With PBE0-D3(BJ) on r2SCAN+rVV10 geometries, we obtain for the reaction Si-Si + HCl → Si-Cl + H-Si of one molecule with one Si-Si bond in hydrogenated amorphous silicon (a-Si:H) containing 10% hydrogen (H12Si108 supercell) (typical homopolar bond of 2.29 Å, target Si with 1 H and 3 Si neighbours, departing Si with 4 Si neighbours making 103°, 113°, 123° with the bond) (remark: a learned potential made the glass) a calculated gap of the cell at Γ (before the molecule comes) of 2.23 eV and a calculated gap of the cell at Γ (with the molecule beside it, before it reacts) of 2.19 eV.
Calculations on the etch step (*Si)2SiBr2 → the surface without it + SiBr2(g) (SiBr2 leaving; once the site has reacted with 1 HBr) on Si(100)-(2×1):H with one H per dimer atom (simulation box with 1.18 nm² in-plane area) with rev-vdW-DF2//r2SCAN+rVV10 (remark: r2SCAN+rVV10 missed its lab check on barriers; a lower path may exist; the products lie above the transition state; the saddle covers only part of the step) yield an activation barrier of 2.19 eV and an overall barrier (largest rise from any state to a later one, desorption included) of 2.97 eV.
Calculations on Zr on Si's site next to Zr on Si's site in α-quartz SiO2 (P3221) (net spin 1 μB at charge +1 and 0 μB at charge 0) with r²SCAN (remark: it has rearranged away from the named sites; the pair isn't bound at some charges; this method missed its lab check) yield a transition level above valence band (+1/0) of 0.01 eV and a transition level below conduction band (+1/0) of 6.60 eV.
With r2SCAN (VASP), we obtain for substitutional Ge on the N site at the (111) intrinsic stacking fault in AlN (F-43m, No. 216) (charge state -1) a Bader charge of Ge (on the site nearest the fault plane) of -2.7 e, a shortest Ge-Al distance (on the site nearest the fault plane) of 2.192 Å, a displacement of Ge off its site (on the site nearest the fault plane) of 0.01 Å, a Bader charge of Ge (far from the fault) of -2.6 e, a shortest Ge-Al distance (far from the fault) of 2.193 Å and a displacement of Ge off its site (far from the fault) of 0.01 Å.
With PW6B95-D3(BJ)//ωB97X-D3(BJ), we obtain for the reactant adduct in the vapor-phase protolysis step TaI5 + H2O2 → Ta(OOH)I4 + HI (spin multiplicity 1) (remark: not checked against measurements) an enthalpy at 298 K relative to the separated reactants of -60.7 kJ/mol.
Calculations on the metathesis reaction SiBr4 + Ga(CH3)3 → SiBr3CH3 + Ga(CH3)2Br in the gas phase with ωB97X-D3(BJ) yield a Si-Br distance (reacting bond in the first reactant) of 2.18 Å, a Si-Br Mayer bond order (reacting bond in the first reactant) of 1.26, a Hirshfeld charge on the Si in the first reactant of 0.25 e, a Ga-C distance (reacting bond in the second reactant) of 1.97 Å, a Ga-C Mayer bond order (reacting bond in the second reactant) of 1.03 and a Hirshfeld charge on the Ga in the second reactant of 0.52 e.
With r2SCAN molecular dynamics, we obtain for the recoil ejection of H from the surface of HCl-modified H:Si0.5Ge0.5(100)-(2×1) (4.9 added HCl/nm², originally one H per dimer atom) (T = 0 K, cell area A = 1.22 nm², E_recoil = 3.443 eV, outward and ⊥ surface, H bound to 1 surface Ge, height −1.98 Å relative to the topmost atom, single trajectory) a gain in potential energy (at 2.22 fs) of 1.08 eV, a gain in potential energy (at 5.2 fs) of 2.41 eV, a gain in potential energy (at 9.7 fs) of 2.92 eV, a gain in potential energy (at 15.96 fs) of 3.13 eV, a gain in potential energy (at 25.19 fs) of 3.20 eV and a gain in potential energy (at 33.93 fs) of 3.22 eV.
Calculations on the recoil ejection of NH3 from the surface of GaN(0001), with NH2 on three in four of the top Ga atoms and NH3 on the rest (kick along the outward normal to the group NH3 as a whole, which has 1 N-Ga bond to the surface and whose N lies 0.55 Å below the highest atom, 1.05 nm² cell at 0 K, one trajectory after a recoil of 2.521 eV) with r2SCAN molecular dynamics (remark: may be off, as the trajectory didn't conserve energy well) yield a gain in potential energy (at 10.3 fs) of 0.72 eV, a gain in potential energy (at 23.8 fs) of 1.49 eV, a gain in potential energy (at 40.3 fs) of 1.82 eV, a gain in potential energy (at 59.8 fs) of 1.90 eV, a gain in potential energy (at 82.3 fs) of 1.88 eV and a gain in potential energy (at 107.8 fs) of 1.94 eV.
With r2SCAN with half a core hole, we obtain for an O atom (of a hydroxyl; neighbours Ga at 1.93 Å (which has 4 O), Ga at 2.03 Å (5 O), In at 2.46 Å (6 O); H at 0.997 Å; 1.0 Å from the defect) at interstitial H (charge +1; as a hydroxyl; nearest metals Ga at 2.5 Å, In at 2.6 Å, Ga at 2.6 Å, Ga at 2.7 Å and In at 2.8 Å) in a-In-Ga-O (cation ratio In:Ga = 1:5) (1 eV line broadening, absolute energy scale set by the measured peak of ZnO) (remark: such values missed their lab check; a learned potential made the glass) an onset of the O K-edge absorption (where the cross-section reaches 0.25 Mb) of 534.33 eV, a centroid of the O K-edge absorption (over 528 to 548 eV) of 540.44 eV, a peak energy of the O K-edge absorption (1st of 2 peaks) of 536.0 eV and a peak energy of the O K-edge absorption (2nd of 2 peaks) of 540.4 eV.
Calculations on the second transition state in the aqueous cleavage of the Si-H bond of Si-H on the dimer of a nine-atom cage cut from Si(100) and capped with H (a cluster model of silicon) by F⁻ with NH4⁺ (3 further explicit waters, etchant at 1 mol/L, its parts already together, associative path; at this point: Si-H breaks and H transfer) with B3LYP-D4/C-PCM yield a Si-H distance (bond to the leaving group) of 2.521 Å and a magnitude of the imaginary frequency of 1025 cm-1.
Calculations on gaseous FeCpH(CO) (name: carbonyl(cyclopentadienyl)hydridoiron) with binary-encounter-Bethe (BEB) theory on G0W0 levels//ωB97X-D3(BJ) (remark: not checked against measurements) yield a total electron-impact ionization cross section at 50 eV of 17.4 Å², a total electron-impact ionization cross section at 70 eV of 18.8 Å², a total electron-impact ionization cross section at 100 eV of 18.8 Å², a total electron-impact ionization cross section at 200 eV of 15.7 Å², a total electron-impact ionization cross section at 500 eV of 9.66 Å² and a total electron-impact ionization cross section at 1000 eV of 5.99 Å².
With PBEsol, we obtain for the band of the Hf-O stretch of O bonded to Hf and three Mg (mixed with the Mg-O stretch of O bonded to Hf and three Mg; skeletal bend at Mg bonded to six O; one mode per cell) at the reacting site after the step O-H* + HfCl4 → O-HfCl3* + HCl on hydroxylated MgO(111), with 13.1 bridging OH per nm² (computational cell 0.9 nm² in area) (remark: not checked against measurements; the product may have lower forms; rough, from few k-points) an infrared intensity (per cell, summed over both in-plane directions) of 450 km/mol.